Simulation summary

clean tungsten (110) versus OH-terminated amorphous SiO2 (4.1 OH/nm²), initial uptake of HfCl4 after the inhibitor CF3COOH (100 Pa; a layer with a one-molecule gap in each cell wherever it stays), precursor at 10 Pa / transition-state theory on r2SCAN+rVV10 (no better than guessing on published processes) (remark: this method missed its lab check on sticking probabilities; first steps on ideal surfaces, not a film's selectivity; one patch of a glass that a learned potential made; the slab has a lower form; this approach missed its lab check on selectivity; uptake on W(110) is rough) / log10 of the uptake rate on W(110) over that on SiO2 (150 °C): 0.0 / log10 of the uptake rate on W(110) over that on SiO2 (250 °C): 0.0